Calculated properties

r²SCAN+rVV10 predicts that the reaction O-Hf(NEtMe)3* + NH3 → O-Hf(NH2)(NEtMe)2* + HNEtMe (co-reactant's ligand exchange; following O-H* + Hf(NEtMe)4 → O-Hf(NEtMe)3* + HNEtMe; the grafted Hf is bonded to one O and one OH of the surface) on α-cristobalite SiO2(101) with 4.9 single Si-OH groups per nm² (1.63 nm² surface cell) (remark: other bonds change too) has a zero-point correction to the activation barrier (from the adsorbed state) of -0.06 eV, a zero-point correction to the transition-state energy (relative to the separated reactants) of 0.03 eV and a zero-point correction to the reaction energy (from the separated reactants to the separated products) of 0.20 eV.

r²SCAN+rVV10 predicts that AsH3/β-Si3N4(0001) with 6.0 OH and 6.0 NH per nm² (intact molecule, surface coverage 0.67 nm^-2) (remark: the surface is metastable, as it has a lower form) has a shortest nonbonded distance from adsorbate As to surface O of 3.24 Å and a largest change in As-H bond length on adsorption of -0.002 Å.

DFT (r2SCAN) gives wurtzite Al0.75Sc0.25N:Si with 6.25% cation-site substitution and 2.08% of cation sites vacant for charge compensation ((0001) film, +3% biaxial strain, one Al32Sc12Si3N48 SQS, single-domain) (remark: the same calculation in r2SCAN+rVV10 missed its lab check; functionals disagree widely) a piezoelectric constant d33,f of a clamped film (along its normal) of 18.33 pm/V.

DFT (r2SCAN) predicts that an O atom (bonded to 2 Ga and 1 Zn; 3.58 Å from the defect) at an O vacancy holding one H (charge +1; as H on metal; the missing O was bonded to 1 In and 2 Zn; nearest metals Zn at 1.8 Å, In at 2.2 Å, Zn at 2.9 Å, Ga at 3.1 Å and Ga at 3.2 Å) in amorphous InGaZnO4 with a low mass density of 5.24 g cm⁻³ (remark: not checked against measurements; a learned potential made the glass; without the cell's charged background, about 0.2 eV higher per unit of positive charge; with the core hole its sign may differ) has an initial-state O 1s binding-energy shift (relative to its element's mean in the defect-free film) of 1.03 eV and an initial-state O 1s binding-energy shift (relative to the same atom without the defect) of 0.58 eV.

PBE0-D3(BJ)/SMD//B3LYP-D4 with no outer waters and a literature proton hydration energy predicts that the acid dissociation [HfCl3(OH)(H2O)2] ⇌ [HfCl3(OH)2(H2O)]⁻ + H⁺ in water (remark: the same calculation in ωB97M-V/SMD missed its lab check; the method's mean absolute error on like measurements is 4.1 log units) has a pKa at 25 °C of 2.2.

transition-state theory on PBEsol with r²SCAN+rVV10's prefactor predicts that a single W adatom on 3% biaxially tensile-strained Ru(0001) (remark: not checked against measurements) has a rate per path of hopping in the easiest direction (25 °C) of 320 s⁻¹, a rate per path of hopping in the easiest direction (100 °C) of 30000 s⁻¹, a rate per path of hopping in the easiest direction (250 °C) of 5.5e+06 s⁻¹ and a rate per path of hopping in the easiest direction (400 °C) of 9.8e+07 s⁻¹.

DFT-PBEsol gives the cobalt disilicide (153) surface (CaF2 type, unreconstructed, vicinal of (111), intact Si-Co-Si terrace layer, lowest-energy edge (PBEsol, midpoint μ), min. CN = 5 at Si, ΔN_Si = +1 per period vs. bulk + terraces) (remark: not checked against measurements) a surface energy (chemical potentials midway between the pure elements' limits) of 2.08 J/m².

r²SCAN with HSE06 band edges predicts that a Zn(Nb) center in trigonal LN (remark: the host's gap is unsure; the carriers probably lie mostly on the host's atoms) has a transition level above valence band (+2/+1) of 1.54 eV, a transition level below conduction band (+2/+1) of 3.49 eV, a transition level above valence band (+1/-3) of 1.72 eV and a transition level below conduction band (+1/-3) of 3.31 eV.

PBE0-D3(BJ)/SMD//B3LYP-D4 gives the aqueous oxidation of the Ge-Ge bond of GeH(GeH3)(SiH3)-GeH3 (a cluster model of SiGe) by HO2⁻ (3 further explicit waters, etchant at 1 mol/L, one-step oxidation) (remark: this method missed its lab check; the change with temperature is unreliable; ωB97M-V's barriers for Ge and SiGe are far above those from measured etch rates) a log10 of the Eyring rate per bond in s⁻¹ (80 °C, 1 mol/L of etchant) of -4.9.

ωB97X-D3(BJ) gives gaseous mmp⁺ (singlet, rearranged, cation of: 1-methoxy-2-methyl-2-propoxyl radical) a zero-point energy of 4.315 eV.

B2GP-PLYP-D3(BJ)//ωB97X-D3(BJ) predicts that the formation of the InF(NH2)⁺/NH2⁻ ion pair in electron collisions with free InF(NH2)2 molecules (remark: not checked against measurements) has a thermochemical threshold energy at 0 K of 10.06 eV.

DFT (r2SCAN) predicts that interstitial H next to interstitial H in h-BN in P63/mmc (at the measured lattice, charge 0, nearly C2h symmetry) has a bond length H-H (at the defect) of 0.733 Å and a net spin moment of 0 μB.

collision-limit rate theory on PBE0-D3(BJ)//ωB97X-D3(BJ) predicts that the gas-phase ligand-exchange reaction RhCl(CO)2 + SiH3N(CH3)2 → Rh(N(CH3)2)(CO)2 + SiH3Cl (remark: not checked against measurements; no saddle was found, and the real rate may be far lower; the pair may be trapped as a complex) has a log10 of an upper bound on the rate constant in cm³ molecule⁻¹ s⁻¹ (100 °C, high-pressure limit) of -13.6, a log10 of an upper bound on the rate constant in cm³ molecule⁻¹ s⁻¹ (200 °C, high-pressure limit) of -13.0, a log10 of an upper bound on the rate constant in cm³ molecule⁻¹ s⁻¹ (300 °C, high-pressure limit) of -12.6 and a log10 of an upper bound on the rate constant in cm³ molecule⁻¹ s⁻¹ (400 °C, high-pressure limit) of -12.3.

binary-encounter-Bethe (BEB) theory on Hartree-Fock orbitals with an ωB97M-V threshold gives gaseous SiF4(PMe3) (name: tetrafluoro(trimethylphosphine)silicon) (remark: not checked against measurements) a total electron-impact ionization cross section at 70 eV of 16.0 Å², a total electron-impact ionization cross section at 100 eV of 16.4 Å², a total electron-impact ionization cross section at 200 eV of 14.0 Å², a total electron-impact ionization cross section at 500 eV of 8.73 Å² and a total electron-impact ionization cross section at 1000 eV of 5.42 Å².

DFT (r2SCAN) gives an H atom (neighbours Zn at 2.20 Å (which has 4 O), In at 2.25 Å (5 O); nearest O at 1.83 and 2.63 Å; H at 0.787 Å) at an O vacancy holding two H (charge +1; as H2; the missing O was bonded to 2 In and 2 Zn; nearest metals In at 2.1 Å, Zn at 2.3 Å, In at 2.6 Å, Zn at 3.0 Å and Ga at 3.4 Å) in a-In–Ga–Zn–O with cation ratio In:Ga:Zn = 1:1:2 (remark: a learned potential made the glass; it may ionize in a larger cell; this form is never the stable one in HSE06) a net s spin on the atom (in its PAW sphere) of 0.033 electrons.

B2GP-PLYP-D3(BJ)//ωB97X-D3(BJ) gives the gas-phase dissociation tBuNH2 → (CH3)2CNH2 + CH3 (parent molecule: tert-butylamine) (remark: not checked against measurements) a bond dissociation energy at 0 K of 3.33 eV.